Computed values

[r2SCAN meta-GGA] MnAl2SeS3 (P1): mean on site force constant (Mn) = 107 N/m, mean on site force constant (Al) = 198 N/m, mean on site force constant (Se) = 140 N/m, mean on site force constant (S) = 151 N/m
[r2SCAN+rVV10 and r2SCAN] TlSn2Br5 (I4/mcm): electron Frohlich coupling = 4.21, electron polaron binding = 61 meV, hole Frohlich coupling = 7.60, mean longitudinal polar phonon = 15 meV
[r2SCAN meta-GGA] tetrapalladium sulfide (Pd4S) (P-421c): superconducting gap = 0.015 meV, London penetration depth = 86 nm, coherence length = 2900 nm, Sommerfeld coefficient with phonon enhancement = 7.7 mJ/(K² mol of formula units), states of both spins at Fermi level = 0.48 per eV per atom, plasma energy = 2.7 eV
[r2SCAN meta-GGA] Sc5Pd4Si6 (Immm): compliances at 0 K (S11) = 6.38 1/TPa, compliances at 0 K (S22) = 5.13 1/TPa, compliances at 0 K (S33) = 5.95 1/TPa, compliances at 0 K (S12) = -2.14 1/TPa, compliances at 0 K (S13) = -1.43 1/TPa, compliances at 0 K (S23) = -1.24 1/TPa
[r2SCAN meta-GGA] Bi10Mo3O24 (C2): largest shear thickness coupling k2 = 0.8 %, largest clamped film e31f = 0.43 C/m², largest harvesting figure = 0.6 GPa
[r2SCAN+rVV10] WMo2Se4S2 (P3m1): formation energy = -0.8 eV per atom
[r2SCAN meta-GGA] MnGaSn (I4/mmm): mean on site force constant (Mn) = 93 N/m, mean on site force constant (Ga) = 82 N/m, mean on site force constant (Sn) = 96 N/m
[r2SCAN meta-GGA] InVO4 (Cmcm): highest phonon frequency = 1008 cm-1, highest longitudinal phonon frequency at gamma = 1008 cm-1, mean phonon frequency = 394 cm-1, Debye temperature of the mean phonon frequency = 757 K, widest phonon gap = 150 cm-1, zero point energy = 73.3 meV/atom
[r2SCAN + SOC] silicon monoselenide (SiSe) (Cmc21) (remark: The undoped crystal's own electrons and holes change the coefficient by 10 μV/K or more up to 10¹⁸ per cm³ at 600 K and up to 10¹⁹ at 900 K, and the second set's often at heavier doping and lower temperature too. Those values, of which some even have their sign reversed, hang on the gap, and on giving electrons and holes the same relaxation time. r2SCAN usually makes a gap too narrow. HSE06 gives these bands a gap of 1.01 eV): undoped conductivity over relaxation time (c, 300 K) = 2.9e-05 ×10¹⁸ per Ω m s, undoped conductivity over relaxation time (c, 600 K) = 0.033 ×10¹⁸ per Ω m s, undoped conductivity over relaxation time (c, 900 K) = 0.45 ×10¹⁸ per Ω m s
[HSE06 + SOC] Sr2Ca2As2O (I4/mmm): undoped carriers of each sign (900 K) = 1.6e+15 per cm³
[r2SCAN+U] SrNi2TeO6 (R3): isochoric specific heat at 298 K = 0.449 J/(g K)
[r2SCAN meta-GGA] CrBON (Pmc21), at a temperature of 600 K: lattice thermal conductivity (a) = 18 W/(m K), lattice thermal conductivity (b) = 7.3 W/(m K), lattice thermal conductivity (c) = 7.8 W/(m K)
[HSE06 hybrid DFT] K3Sc(PO4)2 (P-3): electronic permittivity = 2.64, refractive index = 1.62, birefringence = 0.042, reflectance below the gap = 0.057, electronic polarisability = 16.5 Å³ per formula unit
[r2SCAN meta-GGA] defect chalcopyrite HgAl2Se4 (I-4), at a temperature of 600 K: frequency below which heat is carried (50%) = 22 cm-1, frequency below which heat is carried (90%) = 83 cm-1
[r2SCAN meta-GGA] Zn2GaTaN4 (Pmn21): mean phonon frequency (Zn) = 178 cm-1, mean phonon frequency (Ga) = 228 cm-1, mean phonon frequency (Ta) = 183 cm-1, mean phonon frequency (N) = 559 cm-1
[r2SCAN meta-GGA] DyMgSn (I4/mmm): plasma energy (a) = 3.6 eV, plasma energy (c) = 2.2 eV
[r2SCAN meta-GGA] Ag5MgSbO6 (P-31c): strongest infrared line = 371 cm-1, strongest infrared line's intensity = 1703 km/mol, total infrared intensity = 6914 km/mol, highest polar longitudinal frequency = 637 cm-1
[r2SCAN+U+rVV10] MnCr2O8 (P-3), at a temperature of 300 K: lattice thermal conductivity (a) = 7.2 W/(m K), lattice thermal conductivity (b) = 7.2 W/(m K), lattice thermal conductivity (c) = 1.9 W/(m K)
[HSE06 + SOC] α-NaFeO2-type SrHfN2, mobile holes (h⁺): highest power factor over relaxation time (with a coefficient of at least 100 microvolt per K, 300 K) = 4.5 ×10¹⁰ W/(m K² s), highest power factor over relaxation time (with a coefficient of at least 100 microvolt per K, 600 K) = 21 ×10¹⁰ W/(m K² s)
[r2SCAN meta-GGA] K2Cd2O3 (P21/c), at a temperature of 300 K: lattice thermal conductivity within one 100 nm grain (a) = 1.1 W/(m K), lattice thermal conductivity within one 100 nm grain (b) = 0.88 W/(m K), lattice thermal conductivity within one 100 nm grain (c) = 0.86 W/(m K)
[r2SCAN+rVV10] In3Se4 (R-3m), at a temperature of 300 K: median speed (heat carriers along the worst direction) = 1.4 km/s, median lifetime (heat carriers along the worst direction) = 59 ps
[r2SCAN meta-GGA] barium orthophosphate (Ba3(PO4)2) (R-3m), at a temperature of 300 K: median free path (heat carriers) = 15 nm, median speed (heat carriers) = 2.5 km/s, median lifetime (heat carriers) = 6.1 ps
[r2SCAN and r2SCAN+rVV10] KAgSe (P4/nmm): electronic permittivity = 5.51, ionic permittivity = 6.61, refractive index = 2.35, birefringence = 0.252, reflectance below the gap = 0.162, electronic polarisability = 10.9 Å³ per formula unit
[r2SCAN meta-GGA] AgCuGa2Se4 (I-4), at a temperature of 300 K: lattice thermal conductivity (a) = 2.2 W/(m K), lattice thermal conductivity (b) = 2.2 W/(m K), lattice thermal conductivity (c) = 2.0 W/(m K)
[r2SCAN meta-GGA] ThPd2Ge2 (I4/mmm): superconducting gap = 0.11 meV, London penetration depth = 48 nm, coherence length = 860 nm, Sommerfeld coefficient with phonon enhancement = 7.3 mJ/(K² mol of formula units), states of both spins at Fermi level = 0.42 per eV per atom, plasma energy = 5.0 eV
[HSE06 + SOC] tripotassium hydrogen diselenate (K3HSe2O8) (C2/c), n-type carriers: highest power factor over relaxation time (300 K) = 3.0 ×10¹⁰ W/(m K² s), highest power factor over relaxation time (600 K) = 8.5 ×10¹⁰ W/(m K² s), highest power factor over relaxation time (900 K) = 15 ×10¹⁰ W/(m K² s)
[r2SCAN meta-GGA] YPt5Sb (P4/mmm): electron phonon coupling lambda = 0.12, three lowest branches share of lambda = 41 %, superconducting temperature = 0.00 K, superconducting temperature anisotropic = 0.00 K, Sommerfeld coefficient with phonon enhancement = 2.4 mJ/(K² mol of formula units), states of both spins at Fermi level = 0.13 per eV per atom
[r2SCAN meta-GGA] CaAlO(BO3) (Ccc2): highest phonon frequency = 1398 cm-1, highest longitudinal phonon frequency at gamma = 1389 cm-1, mean phonon frequency = 516 cm-1, Debye temperature of the mean phonon frequency = 990 K, widest phonon gap = 233 cm-1, zero point energy = 96.0 meV/atom
[HSE06 + SOC] Ba4ZrTi3O12 (R-3m), holes: Seebeck coefficient at 300 K (doping 1e+18 per cm³) = 639 μV/K, Seebeck coefficient at 300 K (doping 1e+19 per cm³) = 441 μV/K, Seebeck coefficient at 300 K (doping 1e+20 per cm³) = 246 μV/K, Seebeck coefficient at 300 K (doping 1e+21 per cm³) = 90 μV/K
[r2SCAN meta-GGA] Mg2IrAg2 (I4/mmm): phonon-limited resistivity at 300 K = 6 μΩ cm
[HSE06 + SOC] NiP (Pbca): undoped Seebeck coefficient (c, 300 K) = 5 μV/K, undoped Seebeck coefficient (c, 600 K) = 12 μV/K, undoped Seebeck coefficient (c, 900 K) = 17 μV/K
[r2SCAN meta-GGA] Li5Pt2H9 (I4/mcm): rms displacement along one axis at 0 K (Li) = 0.103 Å, rms displacement along one axis at 0 K (Pt) = 0.035 Å, rms displacement along one axis at 0 K (H) = 0.152 Å